Computed values

When an O atom (bonded to 4 Zn; 3.25 Å from the defect) at an O vacancy (charge 0; the missing O was bonded to 4 Zn; nearest metals Zn at 1.7 Å, Zn at 1.7 Å, Zn at 1.8 Å, Zn at 2.4 Å and Zn at 3.2 Å) in amorphous indium zinc oxide with an atomic In:Zn ratio of 1:5 is calculated with r²SCAN (remark: not checked against measurements; a learned potential made the glass; with the core hole its sign may differ), the initial-state contribution to the O 1s binding energy shift from the average over O atoms in the defect-free film is 0.29 eV and the ΔEB(O 1s, initial state) with respect to the same site in the defect-free cell is -0.02 eV.

We ran r²SCAN on an O atom (bonded to 3 Ga; 3.37 Å from the defect) at an O vacancy (charge 0; the missing O was bonded to 3 Ga; nearest metals Ga at 1.4 Å, Ga at 1.6 Å, Ga at 2.6 Å, Ga at 3.3 Å and Ga at 3.3 Å) in amorphous gallium zinc oxide with an atomic Ga:Zn ratio of 5:1 (remark: not checked against measurements; a learned potential made the glass; includes a lasting rearrangement of the glass; with the core hole its sign may differ) and found that its initial-state contribution to the O 1s binding energy shift from the average over O atoms in the defect-free film is 0.60 eV and its ΔEB(O 1s, initial state) with respect to the same site in the defect-free cell is -0.20 eV.

When an O atom (bonded to 2 Ga and 1 Zn; 1.98 Å from the defect) at an O vacancy holding two H (charge +2; as one H on metal and a hydroxyl; the missing O was bonded to 1 Ga and 2 Zn; nearest metals Ga at 1.7 Å, Zn at 2.1 Å, Zn at 2.1 Å, Zn at 2.9 Å and Zn at 3.8 Å) in amorphous gallium zinc oxide with an atomic Ga:Zn ratio of 1:1 is calculated with r²SCAN (remark: not checked against measurements; a learned potential made the glass; without the cell's charged background, about 0.2 eV higher per unit of positive charge; with the core hole its sign may differ), the initial-state contribution to the O 1s binding energy shift from the average over O atoms in the defect-free film is -0.32 eV and the ΔEB(O 1s, initial state) with respect to the same site in the defect-free cell is 0.48 eV.

When an O atom (bonded to 4 Zn; 3.64 Å from the defect) at an O vacancy holding one H (charge +1; as H on metal; the missing O was bonded to 4 Zn; nearest metals Zn at 1.7 Å, Zn at 1.9 Å, Zn at 2.1 Å, Zn at 2.4 Å and Zn at 3.4 Å) in amorphous gallium zinc oxide with an atomic Ga:Zn ratio of 1:2 is calculated with r²SCAN (remark: not checked against measurements; a learned potential made the glass; without the cell's charged background, about 0.2 eV higher per unit of positive charge; with the core hole its sign may differ), the initial-state contribution to the O 1s binding energy shift from the average over O atoms in the defect-free film is 0.70 eV and the ΔEB(O 1s, initial state) with respect to the same site in the defect-free cell is 0.18 eV.

When an O atom (bonded to 2 Ga and 2 Zn; 2.83 Å from the defect) at an O vacancy (charge 0; the missing O was bonded to 1 In, 1 Ga and 1 Zn; nearest metals Ga at 1.7 Å, Zn at 1.7 Å, In at 2.2 Å, In at 3.0 Å and Zn at 3.3 Å) in amorphous In-Ga-Zn-O (In:Ga:Zn = 2:1:3) is calculated with r²SCAN (remark: not checked against measurements; a learned potential made the glass; with the core hole its sign may differ), the initial-state contribution to the O 1s binding energy shift from the average over O atoms in the defect-free film is -0.06 eV and the ΔEB(O 1s, initial state) with respect to the same site in the defect-free cell is -0.11 eV.

When an O atom (bonded to 2 In and 2 Zn; 3.44 Å from the defect) at interstitial H (charge +1; as a hydroxyl; nearest metals Zn at 2.6 Å, In at 2.6 Å, Ga at 2.6 Å, In at 2.7 Å and Zn at 2.8 Å) in amorphous InGaZnO4 is calculated with r²SCAN (remark: not checked against measurements; a learned potential made the glass; includes a lasting rearrangement of the glass; without the cell's charged background, about 0.2 eV higher per unit of positive charge; with the core hole its sign may differ), the initial-state contribution to the O 1s binding energy shift from the average over O atoms in the defect-free film is 0.17 eV and the ΔEB(O 1s, initial state) with respect to the same site in the defect-free cell is -0.08 eV.

We ran r²SCAN on an O atom (bonded to 4 Zn; 3.28 Å from the defect) at an O vacancy (charge +2; the missing O was bonded to 1 Ga and 3 Zn; nearest metals Ga at 2.0 Å, Zn at 2.1 Å, Zn at 2.6 Å, Zn at 2.7 Å and Ga at 3.2 Å) in amorphous gallium zinc oxide with an atomic Ga:Zn ratio of 1:5 (remark: not checked against measurements; a learned potential made the glass; without the cell's charged background, about 0.2 eV higher per unit of positive charge; with the core hole its sign may differ) and found that its initial-state contribution to the O 1s binding energy shift from the average over O atoms in the defect-free film is -0.08 eV and its ΔEB(O 1s, initial state) with respect to the same site in the defect-free cell is -0.01 eV.

We ran r²SCAN on an O atom (bonded to 2 Ga and 1 Zn; 2.59 Å from the defect) at interstitial H (charge -1; as a hydroxyl; nearest metals Ga at 2.2 Å, Ga at 2.2 Å, Zn at 2.4 Å, Ga at 2.9 Å and Ga at 3.1 Å) in amorphous Ga-Zn oxide (Ga:Zn = 2:1) (remark: not checked against measurements; a learned potential made the glass; metals trap two of the electrons; without the cell's charged background, about 0.2 eV higher per unit of positive charge; with the core hole its sign may differ) and found that its initial-state contribution to the O 1s binding energy shift from the average over O atoms in the defect-free film is -0.06 eV and its ΔEB(O 1s, initial state) with respect to the same site in the defect-free cell is 0.16 eV.